Computed values

Within r2SCAN meta-GGA, Ba3Hf2O7 (I4/mmm, #139) is found to have a calculated Kane energy parameter of the lowest vertical band-to-band transition of 0.00 eV. NaPd2In (Fm-3m) was studied in r2SCAN meta-GGA, where its net magnetization equals 0.00 μB/atom. Ca2Hg (Pnma, #62) was studied in r2SCAN meta-GGA, where its transport spin polarisation Pt (negative for minority spin) equals 0.0 %, its minimum plasma energy ħω_p over all directions equals 2.18 eV, its maximum plasma frequency over all directions equals 3.90 eV, its resistivity–mean free path product equals 22.7 10⁻¹⁶ Ω m², its ρλ figure of merit along the optimum axis equals 14.2 10⁻¹⁶ Ω m² and its resistivity–mean free path product along the least favorable axis equals 33.8 10⁻¹⁶ Ω m². Within r2SCAN meta-GGA, Li2CaZrS4 (C2, #5) is found to have a ρ of 2.88 g cm⁻³ and a cohesive energy (E_coh) of 4.72 eV per atom.